PBEsol on HSE06 geometries run on beta-Ga2O3 in C2/m, Ca on Ga's site next to interstitial H, charge +1, spin 1/2, on the Ga site with 6 O at a mean 2.00 Å, about C1 symmetry, nucleus: Ga with 6 O at 1.94 to 2.07 Å, 4.39 Å from the atom with the most spin (remark: the isotropic part lacks core polarization) finished: isotropic hf interaction constant a of ⁶⁹Ga = -12.0 MHz, anisotropic part (A∥ − a_iso)/2 of the ⁶⁹Ga hyperfine interaction = 0.78 MHz
HSE06 run on GaN, substitutional Re impurity at the Ga site (ReGa), charge +3, spin 1/2, about Cs symmetry, nucleus: Ga with 4 N at 1.91 to 2.05 Å, 3.28 Å from the atom with the most spin, mean of 4 alike (remark: the isotropic part lacks core polarization) finished: isotropic hf interaction constant a of ⁶⁹Ga = 52.5 MHz, anisotropic part (A∥ − a_iso)/2 of the ⁶⁹Ga hyperfine interaction = 5.85 MHz
HSE06 run on corundum (Al2O3), Cu–Ga defect pair (Cu_{i}–Ga_{Al}), charge +3, spin 1, about C1 symmetry, nucleus: Ga with 6 O at 1.85 to 2.20 Å, part of the defect, 3.78 Å from the atom with the most spin (remark: the isotropic part lacks core polarization) finished: isotropic hf interaction constant a of ⁶⁹Ga = -3.37 MHz, anisotropic part (A∥ − a_iso)/2 of the ⁶⁹Ga hyperfine interaction = 0.78 MHz
r2SCAN on HSE06 geometries run on GaAs, Ga–Ga defect pair (GaAs–GaAs), charge -1, spin 1/2, about C1 symmetry, nucleus: Ga with 3 As at 2.45 Å and 1 Ga at 2.55 Å, 2.55 Å from the atom with the most spin (remark: sensitive to the k-mesh; the isotropic part lacks core polarization; in a test radical the isotropic part was over 25% off the all-electron value) finished: isotropic hf interaction constant a of ⁶⁹Ga = 208 MHz, anisotropic part (A∥ − a_iso)/2 of the ⁶⁹Ga hyperfine interaction = 54.9 MHz
DD-PBE0 on HSE06 geometries run on GaP, vacancy–Si defect pair (VP–SiGa), charge +1, spin 1/2, about Cs symmetry, nucleus: Ga with 4 P at 2.35 to 2.39 Å, 3.91 Å from the atom with the most spin, mean of 2 alike (remark: this charge is never the stable one; the isotropic part lacks core polarization) finished: isotropic hf interaction constant a of ⁶⁹Ga = 83.3 MHz, anisotropic part (A∥ − a_iso)/2 of the ⁶⁹Ga hyperfine interaction = 7.07 MHz
r2SCAN on HSE06 geometries run on GaInO4Zn in #10, Tc incorporated on the Ga sublattice, Ga and Zn ordered in rows, charge 0, spin 2, about Cs symmetry, nucleus: Ga with 5 O at 1.84 to 2.23 Å, 3.41 Å from the atom with the most spin, mean of 2 alike (remark: the isotropic part lacks core polarization; in a test radical the isotropic part was over 25% off the all-electron value) finished: isotropic hf interaction constant a of ⁶⁹Ga = 38.7 MHz, anisotropic part (A∥ − a_iso)/2 of the ⁶⁹Ga hyperfine interaction = 1.29 MHz
HSE06 run on AlN, Y–Ga defect pair (YAl–GaAl), charge +1, spin 1/2, about C1 symmetry, nucleus: Ga with 4 N at 1.90 to 1.97 Å, part of the defect, 1.97 Å from the atom with the most spin (remark: the isotropic part lacks core polarization) finished: isotropic hf interaction constant a of ⁶⁹Ga = -95.3 MHz, anisotropic part (A∥ − a_iso)/2 of the ⁶⁹Ga hyperfine interaction = 2.66 MHz